Calculated properties

Formula & System & Theory & Remark & Quadrupole coupling C_Q of ⁶⁷Zn [MHz] & Field-gradient asymmetry η \\
\hline
amorphous ternary oxide containing gallium and zinc in a mole ratio of 1 to 2 & Zn atom (bonded to 4 O; 3.73 Å from the defect) at an O vacancy holding one H (charge -1; as H on metal; the missing O was bonded to 1 Ga and 3 Zn; nearest metals Zn at 1.5 Å, Zn at 1.6 Å, Zn at 1.8 Å, Zn at 2.0 Å and Zn at 3.3 Å) & r2SCAN & such values missed their lab check; a learned potential made the glass; metals trap two of the electrons, and in HSE06 such forms are almost never as stable as charge +1 & 12.0 & 0.80 \\
amorphous ternary oxide containing indium and zinc in a mole ratio of 2 to 1 & Zn atom (bonded to 4 O; 3.98 Å from the defect) at an O vacancy (charge +2; the missing O was bonded to 3 In and 1 Zn; nearest metals In at 2.1 Å, In at 2.2 Å, Zn at 2.3 Å, In at 2.7 Å and Zn at 3.2 Å) & r2SCAN & such values missed their lab check; a learned potential made the glass; includes a lasting rearrangement of the glass & 31.9 & 0.66 \\